Calculations on MgCd7Ga in Fmm2, #42 with WC (remark: doubtful: it includes the strain energy of another functional's geometry) yield an excess enthalpy over a mechanical mixture of I4/mmm MgCd8 and I4/mmm MgGa8 of 11.26 meV atom⁻¹.